Calculated properties

Calculations on monoclinic ordered CaSn0.5Ge0.5Te2 [P2/m, monoclinic] with SevenNet-l3i5 (machine-learned potential) yield a lowest zone-center optical phonon frequency (negative if imaginary) of 36.61 cm⁻¹.